BEEF-vdW gives HgSnZn2Te4 in I-4 a formation energy from the elements of -0.23 eV/atom. RPA@r²SCAN predicts that LaOs2Al2B in P4/mmm has a formation energy from the elements of -0.53 eV/atom. RPA@r²SCAN predicts that W2Co in Cmmm has a formation energy from the elements of 0.26 eV/atom. SCAN gives VPtGa in F-43m a formation energy from the elements of -0.75 eV/atom. r2SCAN meta-GGA gives RbLiH2I4 in I222 a formation energy from the elements of -0.89 eV/atom. DFT (PBEsol) gives Cs8AsPI2 in C2/m (remark: doubtful: it relaxed to a cell whose proportions differ from the given one's by over 8%) a formation energy from the elements of -0.73 eV/atom. r2SCAN meta-GGA predicts that In3NbO4 in Imm2 has a formation energy from the elements of -1.69 eV/atom. DFT (PBEsol) predicts that Ga5N2As3 in R3m has a formation energy from the elements of -0.09 eV/atom. SCAN+rVV10 gives NbCoPd in Imm2 a formation energy from the elements of -0.14 eV/atom. SOGGA predicts that Hf3Ru2Ni in P4/mmm has a formation energy from the elements of -0.64 eV/atom. DFT (PBEsol) predicts that CsGeSb in P3m1 has a formation energy from the elements of -0.26 eV/atom. RPA@r²SCAN predicts that TiMoSi2 in Pmm2 (remark: doubtful: it includes the strain energy of another functional's geometry) has a formation energy from the elements of -0.32 eV/atom. WC gives AgCd2InS4 in I-42m a formation energy from the elements of -0.55 eV/atom. HSE06 hybrid DFT predicts that NiRh5 in P-6m2 (remark: doubtful: it includes the strain energy of another functional's geometry) has a formation energy from the elements of -0.02 eV/atom. optPBE-vdW gives Cu2HfS3 in P21/m (remark: doubtful: it includes the strain energy of another functional's geometry) a formation energy from the elements of -0.97 eV/atom. MS2 gives NaCaInF6 in P3 (remark: doubtful: it includes the strain energy of another functional's geometry) a formation energy from the elements of -2.97 eV/atom. DFT (PBEsol) gives ZrCu2Si2 in I4/mmm a formation energy from the elements of -0.55 eV/atom. SevenNet-0 (machine-learned potential) gives SrLa2TiO6 in R-3 a formation energy from the elements of -3.23 eV/atom. HSE06 hybrid DFT predicts that Zn2Sn2BiP2As in C2 (remark: doubtful: it includes the strain energy of another functional's geometry) has a formation energy from the elements of -0.13 eV/atom. DFT-LDA gives AgPS3 in Immm (remark: doubtful: it relaxed to a cell whose proportions differ from the given one's by over 8%) a formation energy from the elements of -0.02 eV/atom. r2SCAN meta-GGA gives Sc4YAlN6 in Amm2 a formation energy from the elements of -1.90 eV/atom. DFT (PBEsol) predicts that Mg2Zn3SSe4 in Cm has a formation energy from the elements of -0.91 eV/atom. DFT (PBEsol) gives Cd4MgS3Te2 in R3m a formation energy from the elements of -0.64 eV/atom. DFT (PBEsol) gives CoNiAg in I4mm a formation energy from the elements of 0.24 eV/atom. r²SCAN+D3(BJ)-ATM gives orthorhombic cadmium orthostannate a formation energy from the elements of -1.58 eV/atom. r²SCAN+rVV10 predicts that CaOCl in C2/m (remark: doubtful: it includes the strain energy of another functional's geometry) has a formation energy from the elements of -2.50 eV/atom. optB88-vdW gives Nb2PtAu in P4/mmm a formation energy from the elements of -0.35 eV/atom. DFT-LDA gives Ti6MoWCo4 in I4/mmm (remark: doubtful: it includes the strain energy of another functional's geometry) a formation energy from the elements of -0.31 eV/atom. r2SCAN meta-GGA predicts that Na2Cu2ZrSe4 in C2/m has a formation energy from the elements of -1.09 eV/atom. RPA@r²SCAN predicts that ordered Si0.5Ge0.5 in P63/mmc has a formation energy from the elements of 0.48 eV/atom. PET-OMat-S+D3(BJ) (machine-learned potential) predicts that caesium sulphide in Fm-3m has a formation energy from the elements of -1.13 eV/atom. Experimentally, Cs2S (Pnma) has a formation enthalpy of -339 kJ/mol, or -1.17 eV/atom (298 K). DFT (PBEsol) predicts that Ta2NbC2Si in I4mm has a formation energy from the elements of -0.35 eV/atom.